Compound  Space group  System  experimental value  Functional  Result
tetragonal Ti$_4$PdCu  P4/mmm, No. 123  -  -  OFR2  density 6.51 g/cm³; states at Fermi level 0.47 per eV per atom
monoclinic LiCrGe$_2$O$_6$  C2/c, No. 15  -  -  r²SCAN+U  density 4.47 g/cm³; energy above competing phases 43 meV/atom
tetragonal Zr$_4$MnCu  I422, No. 97  no spin  -  r2SCAN  density 7.02 g/cm³; cohesive energy 4.94 eV/atom; states at Fermi level 1.299 per eV per atom
orthorhombic MgIn$_2$O$_4$  Imma, No. 74  -  -  r2SCAN  density 6.02 g/cm³; energy above competing phases 33 meV/atom; cohesive energy 4.69 eV/atom
orthorhombic GeSe  -  no spin  GeSe (orthorhombic, Pnma): density 5.52 g/cm³  rev-vdW-DF2  density 5.36 g/cm³
triclinic LiAlSi$_3$O$_8$  P$\bar{1}$, No. 2  -  LiAlSi3O8 (phase not stated): density 2.41 g/cm³  r2SCAN  density 2.68 g/cm³; energy above competing phases 19 meV/atom; cohesive energy 6.24 eV/atom
tetragonal Ti$_2$TaMo$_2$  I4/mmm, No. 139  -  -  r²SCAN+rVV10  density 9.48 g/cm³; energy above competing phases 53 meV/atom; cohesive energy 6.12 eV/atom; states at Fermi level 1.00 per eV per atom
monoclinic RuLaBa$_2$O$_6$  C2/m  -  -  r2SCAN  density 6.47 g/cm³; energy above competing phases -32 meV/atom; cohesive energy 5.78 eV/atom
Ti2MoPb  P4/mmm  -  -  r2SCAN  density 9.28 g/cm³; energy above competing phases -11 meV/atom; cohesive energy 4.61 eV/atom; states at Fermi level 0.61 per eV per atom
spinel Cu$_2$GeO$_4$  I4$_1$/amd, No. 141  -  -  r2SCAN  density 5.79 g/cm³; energy above competing phases 42 meV/atom; cohesive energy 4.47 eV/atom
Zr3NbSe8  R-3m  -  -  r²SCAN+rVV10  density 5.46 g/cm³; energy above competing phases 51 meV/atom; cohesive energy 5.24 eV/atom; states at Fermi level 0.25 per eV per atom
orthorhombic MnFe$_2$Sn$_3$  Cmmm, No. 65  -  -  r2SCAN  density 7.74 g/cm³; energy above competing phases 40 meV/atom; cohesive energy 3.70 eV/atom; states at Fermi level 0.62 per eV per atom